compound, space group, case, method, remark, result
Pb2GeSi2, R-3m, lattice fixed to that of Sn2GeSi2, GGA-PBEsol, "doubtful: a control may not isolate what it is meant to, or may not be quite as described", DOS within ~0.2 eV of E_F 0.328 states/eV per atom
ordered InP0.5Sb0.5, Pmn21, -, r²SCAN, -, wavenumber of the lowest-lying optical phonon at the Brillouin zone centre (negative if imaginary) 29.81 cm-1; isotropic average of the lattice thermal conductivity tensor at 300 K 11.44 W/m·K; isotropic average of the lattice thermal conductivity tensor at 300 K in the absence of isotopic disorder 11.48 W/m·K
MoTa2O8, Cmm2, -, r²SCAN, -, D_calc 6.400 g/cm³; average distance from each atom to its closest neighbor 1.868 Å; lattice parameter a 3.786 Å; b 20.60 Å; average distance from the Ta site to its 5 nearest neighbors 1.949 Å
ZrMn2O6, P-31m, -, r²SCAN, not the ground state, formation energy per atom -2.59 eV/atom
Pb3Ge5, Amm2, under biaxial strain of +0.75% in the (010) plane, HSEsol+SOC, -, average volume per atom 28.7 Å³/atom
TaSnTiSe6, P3m1, under biaxial strain of -2% in the (10-10) plane, revTPSS, -, DOS within ~0.2 eV of E_F 0.330 states/eV per atom
SnGaMg6, P4/mmm, -, HSE03, -, DOS within ~0.2 eV of E_F 0.302 states/eV per atom
Cd2OS, P3m1, 1 GPa, GGA-PBEsol, -, average volume per atom 19.8 Å³/atom
Ti4SiSn, C2/m, -, r2SCAN+SOC, -, DOS within ~0.2 eV of E_F 0.757 states/eV per atom
HfTlS2Cl, P21/m, uniaxial strain ∥ [010]: +3%, r²SCAN, -, average volume per atom 27.0 Å³/atom
Ni2S, Cmcm, -, r²SCAN, -, DOS within ~0.2 eV of E_F 0.911 states/eV per atom
ScAgSiSn, Pmmm, -, HSE, -, K_0 86 GPa
W3Te4, P63/m, lattice fixed to that of Nb3Te4, r²SCAN, without LO-TO splitting, highest-frequency Γ mode without LO–TO splitting 202 cm-1
CaTa2O6 (calcium metatantalate), P-31m, -, DFT-LDA, -, electron effective mass m* 1.27 mₑ
thortveitite-type scandium disilicate, -, under biaxial strain of -3% in the (100) plane, r2SCAN+D3(BJ)-ATM, without LO-TO splitting, highest-frequency Γ mode without LO–TO splitting 1160 cm-1
Ga2SiO5, Cmcm, -, GGA-PBEsol, -, formation energy per atom -2.19 eV/atom
ordered Cs0.5Rb0.5H2As, Pm, -, r²SCAN, -, average distance from the As site to its 2 nearest neighbors 1.525 Å
Sn2GaMn6Si3, Cmmm, 16 GPa, HSE03, doubtful: the cell isn't fully relaxed, computed band gap 0.00 eV
CdAg2SiS3Se, Cm, -, DSH, -, computed minimum direct band gap 2.312 eV
double perovskite Sr2AlTaO6, Fm-3m, at 8 GPa, r²SCAN, -, average volume per atom 11.4 Å³/atom
SrPt2Zn3, P6/mmm, +1.12% shear strain between [11-20] and [1-100], rev-vdW-DF2, -, DOS within ~0.2 eV of E_F 0.352 states/eV per atom
Hf2S, P63/mmc, "+1.5% biaxial strain in the (0001) plane, other dimensions held", rev-vdW-DF2, -, DOS within ~0.2 eV of E_F 0.452 states/eV per atom; strain energy 7.390 meV/atom; mean in-plane stress σ_∥ (positive = tensile) 4.161 GPa
CdRhNiHg, F-43m, -, HSE, -, average volume per atom 15.8 Å³/atom
CaMg2Ga2, I4/mmm, -, LAK, -, DOS within ~0.2 eV of E_F 0.448 states/eV per atom